Simulation summary

Task: estimate the DFT (r2SCAN) result for LaNb2Os2 (space group I4/mmm).
Answer: CIELAB lightness L* 77, CIELAB a* -3, CIELAB b* 6 and colour coordinate C* (CIELAB) 7

Task: estimate the r²SCAN+U+rVV10 shifted to the HSE06 gap result for MgMn2Br6 (space group C2/m).
Answer: energy at which direct absorption first reaches 1 per micrometre 5.10 eV, calculated absorption onset energy minus bandgap 0.79 eV, energy at which direct absorption first reaches 10 per micrometre 5.69 eV, optical absorption coefficient for vertical transitions at a wavelength of 589 nm 0.00 per μm and ideal solar cell efficiency for a 0.5 μm thick absorber with direct absorption only 0.0 %

Q: What does r²SCAN+rVV10 give for Ag₃CeBr₂Cl₆ (space group C2/m, monoclinic)?
A: The CIELAB lightness L* is 39, the CIELAB a* is 2, the CIELAB b* is 2 and the colour coordinate C* (CIELAB) is 3.

Task: estimate the r²SCAN+rVV10 result for OsCs₂Br₂Cl₄ (space group I4/mmm, tetragonal).
Answer: electron density-of-states effective mass 11 m_e, effective conduction band density of states (300 K) 9.1e+20 per cm³, energy of the next same-spin conduction band above the lowest conduction band 0.01 eV, hole effective mass m_p* 4.3 m_e, DOS effective mass m*_DOS (holes) 3.4 m_e and effective density of states at the valence band edge at 300 K 1.6e+20 per cm³

Task: estimate the r²SCAN+U result for Mn₂Cu₂O₇ (space group C2/c, monoclinic).
Answer: formation energy -1.09 eV per atom

Task: estimate the r²SCAN+rVV10 shifted to the HSE06 gap result for BaIn2ThTe4 (space group P2/m).
Answer: zero-frequency electronic refractive index 3.17, ε_∞ 10.1, RI at 589 nm 3.79, long-wavelength birefringence 0.305, birefringence at 589 nm 0.171 and energy at which direct absorption first reaches 1 per micrometre 1.31 eV

Q: What does DFT (r2SCAN) give for OsTlRbF₆ (space group P312, trigonal)?
A: The ΔE_hull is 78 meV/atom, the atomisation energy per atom is 4.00 eV per atom, the crystal density is 5.29 g/cm³ and the formation enthalpy with spin-orbit coupling is -2.183 eV per atom.

Task: estimate the r²SCAN+rVV10 result for CsSb₂ (space group C2/m, monoclinic).
Answer: electron density-of-states effective mass 0.79 m_e, effective conduction band density of states (300 K) 1.7e+19 per cm³, energy separation to the next conduction band 0.34 eV, hole effective mass m_p* 0.98 m_e, DOS effective mass m*_DOS (holes) 1.2 m_e and effective density of states at the valence band edge at 300 K 3.3e+19 per cm³